Simulation summary

With r²SCAN, we obtain for BaFe2Si2 in #139 a shear modulus of 42 GPa and a Young's modulus of 99 GPa.
With r²SCAN, we obtain for BaSc2O4 in C2/c a shear modulus of 66 GPa and a Young's modulus of 169 GPa.
Calculations on Ag2SnSe3 in #9 with r2SCAN+rVV10 yield a shear modulus of 10 GPa and a Young's modulus of 26 GPa.
With r²SCAN, we obtain for HgIn2GeN4 in I-42m a shear modulus of 61 GPa and a Young's modulus of 160 GPa.
Calculations on YCu2Ga3 in P6/mmm with r2SCAN+rVV10 yield a shear modulus of 63 GPa and a Young's modulus of 159 GPa.
Calculations on Pd7Au5 in #12 with r²SCAN yield a shear modulus of 37 GPa and a Young's modulus of 104 GPa.
With r²SCAN, we obtain for LaIrIn2 in #63 a shear modulus of 27 GPa and a Young's modulus of 74 GPa.
With r²SCAN, we obtain for Zn2V2O7 in #2 a shear modulus of 37 GPa and a Young's modulus of 99 GPa.
With r2SCAN+rVV10, we obtain for Sr2Rh2Ga in #15 a shear modulus of 29 GPa and a Young's modulus of 76 GPa.
With GGA-PBEsol, we obtain for Ni6PtSb in #225 a shear modulus of 82 GPa and a Young's modulus of 219 GPa.
Calculations on TaBe3 in R-3m with r²SCAN yield a shear modulus of 151 GPa and a Young's modulus of 349 GPa.
Calculations on YMgGe in #189 with LDA yield a shear modulus of 45 GPa and a Young's modulus of 112 GPa.
With r²SCAN, we obtain for NbAg8Ge7Si8P24 in Cm a shear modulus of 39 GPa and a Young's modulus of 101 GPa.
Calculations on SrMnSi2 in #63 with r²SCAN yield a shear modulus of 51 GPa and a Young's modulus of 121 GPa.
Calculations on Zr6ZnN in #2 with r²SCAN yield a shear modulus of 49 GPa and a Young's modulus of 128 GPa.
With r²SCAN, we obtain for Zr3AsN in Cmcm a shear modulus of 95 GPa and a Young's modulus of 240 GPa.